Simulation summary

We ran DFT (LDA) on polar orthorhombic (Pca21) Hf$_{0.5}$Zr$_{0.5}$O$_2$ with La on 6.25% of the cation sites and compensating vacancies on 1.56% of the O sites ((111) film, biaxial strain ε = -1%, one quasi-random cation arrangement in a Hf$_{15}$Zr$_{15}$La$_2$O$_{63}$ cell) (remark: not checked against measurements) and found that its unit-cell edge length a is 5.198 Å, its b-axis length is 5.006 Å and its lattice parameter c is 5.052 Å.
When the aqueous cleavage of the Si-Si bond of SiH(OSiH3)(SiH3)-SiH3 (a cluster model of silicon's native oxide) by water (3 further explicit waters, in pure water, an alternative to the lowest path found, associative path) is calculated with ωB97M-V/SMD//B3LYP-D4 (remark: this method missed its lab check), the ΔG‡(25 °C, largest rise from reactants or any earlier minimum) is 106.3 kJ mol⁻¹.
When the reaction Si-O + H2 → Si-H + H-O of one molecule with one Si-O bond in amorphous organosilica (SiCOH) with a quarter of its siloxane linkages replaced by Si-CH$_2$-Si (represented by Si$_{32}$C$_{16}$O$_{48}$H$_{32}$) (one typical bond, r = 1.63 Å, θ(Si–O–Si) = 144°, nearest neighbors of attacked Si: 4 O, of leaving O: 2 Si) is calculated with PBE0-D3(BJ) on r2SCAN+rVV10 geometries (remark: the glass is a bond-switching model), the calculated band gap E$_g$ at Γ of the pristine host (no molecule present) is 7.01 eV, the calculated band gap E$_g$ of the simulation cell (Γ point, pre-reactive complex) is 7.10 eV, the calculated HOMO–LUMO gap of the transition-state cell at Γ is 6.82 eV and the calculated Γ-point band gap of the product supercell is 7.04 eV.
We ran PBE0-D3(BJ) on gaseous ScCp3 and found that its molecular dipole moment is 0.00 D, its highest occupied molecular orbital (HOMO) energy is -5.31 eV, its calculated ΔE$_{HOMO}$-LUMO is 3.80 eV, its ZPE is 664.6 kJ mol⁻¹, its S°(298 K) is 475 J/(mol K) and its harmonic vibrational frequency of the most intense IR band is 808 cm-1.
When a vacancy of Al in wurtzite AlN [P63mc] (charge -1, spin 1, about Cs symmetry, nucleus: N with 3 Al at 1.79 to 1.82 Å, 3.37 Å from the atom with the most spin, mean of 2 alike) is calculated with PBEsol on HSE06 geometries, the ¹⁴N Fermi contact hyperfine constant is 4.38 MHz, the ¹⁴N anisotropic hyperfine constant b (A∥ = a + 2b) is 4.21 MHz and the integrated spin magnetization in the atom's Voronoi volume is 0.196 electrons.
When the gas-phase electron-impact dissociative ionization e + Ti(SH)$_3$ → Ti(SH)$_2$⁺ + SH + 2e is calculated with ωB97M-V//ωB97X-D3(BJ) (remark: not checked against measurements), the 0 K thermochemical threshold energy is 10.83 eV.
When the gas-phase dissociation acac⁻ → CH3CCHC(O)CH3⁻ + O (parent molecule: the neutral radical of the acetylacetonato ligand) is calculated with ωB97M-V//ωB97X-D3(BJ) (remark: not checked against measurements), the energy of dissociation at 0 K is 6.73 eV.
When Ru(dmpd)2 adsorbed on Ru(10-15) (dmpd: 2,4-dimethylpentadienyl) is calculated with detailed balance with unit sticking on r2SCAN+rVV10//rev-vdW-DF2 (remark: the same calculation in rev-vdW-DF2 missed its lab check on binding energies; some starts fell apart, so it may be short-lived), the log10 of the desorption rate constant in s⁻¹ at 200 °C is -40.4, the log10 of the desorption rate constant in s⁻¹ at 300 °C is -30.2 and the log10 of the desorption rate constant in s⁻¹ at 400 °C is -23.1.
We ran HSE06 band edges on the r2SCAN+rVV10 line-up on the Ru/o-Hf$_{0.5}$Zr$_{0.5}$O$_2$/Ru stack in short circuit ((111)-oriented Pca2_1 film, (0001)-oriented metal) (cation-ordered monodomain film of 6 cation layers, hcp Ru strained to the film lattice, sharp interfaces, P relative to cubic fluorite, top interface with 1/4 excess O per terminal cation, P toward the top electrode) (remark: this method missed its lab check) and found that its Schottky barrier for electrons Φ$_{Bn}$ (P away from the contact) is 2.26 eV, its φ$_{Bn}$ at the interface where P points from the film into the electrode is 2.39 eV, its depth of the valence-band maximum below the electrode Fermi level (P away from the interface) is 3.50 eV and its hole injection barrier at the electrode to which the polarization points is 3.36 eV.
We ran DD-RSH-CAM on the $\mathrm{Cu_{i}}$ defect in α-CaF$_2$ (remark: this charge state isn't settled) and found that its d$_{min}$(Cu–F), q = +2 is 1.95 Å, its d$_{min}$(Cu–F), q = +1 is 2.27 Å, its d$_{min}$(Cu–F), q = 0 is 2.44 Å and its d$_{min}$(Cu–F), q = -1 is 2.58 Å.
We ran PBEsol with a finer k-mesh on r2SCAN+rVV10 geometries on tetragonal (P4mm) BaTiO$_3$(001) sandwiched between SrO-terminated SrRuO$_3$(001) electrodes under short-circuit conditions (ferroelectric thickness 21 cation layers, TiO$_2$ terminal planes, cubic perovskite SrRuO$_3$ contacts strained to match the film, ideally abrupt interfaces, one domain) (remark: the same calculation in r2SCAN+rVV10 missed its lab check; a band edge may be pinned at the Fermi level; includes any change in the interface's bonding) and found that its change in electron Schottky barrier height on polarization reversal (P away from minus toward the electrode) is 0.77 eV.
We ran DFT-r2SCAN on C trapped at a vacancy of Al in CuAl2 [I4/mcm] (C next to 4 Al) (remark: not checked against measurements) and found that its ZPE-uncorrected E$_{bind}$(C_i–vacancy) with attraction taken as positive is 0.25 eV and its E$_{bind}$(C_i–vacancy) incl. ZPE (attraction positive) is 0.25 eV.
When polar orthorhombic (Pca21) HfO$_2$ with Be on 3.12% of the cation sites and compensating vacancies on 1.56% of the O sites (zero stress, one Hf$_{31}$BeO$_{63}$ SQS supercell, best unconstrained minimum-energy path found for switching 32 f.u.) is calculated with r2SCAN+rVV10, the cell volume per cation at the saddle point is 33.25 Å^3 and the calculated bandgap (at the transition state) is 4.80 eV.
We ran r2SCAN ΔSCF on HSE06 geometries on a Hf atom (bonded to 7 O at 2.02 to 2.64 Å; 0.8 Å into the amorphous HfO2 from the interface) in a stack of non-crystalline HfO$_2$ layer over a non-crystalline InGa$_3$Zn$_2$O$_8$ underlayer (remark: atoms' shifts narrowly missed their lab check; one small model of the interface; the frozen core made Hf's shifts 21% too large in test molecules) and found that its ΔE$_B$(Hf 4f) referenced to the average line position inside the a-HfO$_2$ layer is 0.04 eV.
We ran PBE0-D3(BJ) on the gas-phase reaction Y(vinyl)Cl2 → YCl2 + vinyl (remark: not checked against measurements) and found that its bond dissociation enthalpy at 298 K is 330.4 kJ mol⁻¹ and its ΔS$_{rxn}$ at 298 K and 1 bar is 160 J/(mol K).
We ran RPBE on r2SCAN geometries on interstitially incorporated Ir in amorphous Ta$_{50}$N$_{32}$O$_{18}$ (relaxation started from the biggest holes in the network, averaged over sites) (remark: not checked against measurements; a learned potential made the glass; the glass settled further at some sites) and found that its E$_{sol}$ (ref. bulk Ir) is 1.07 eV.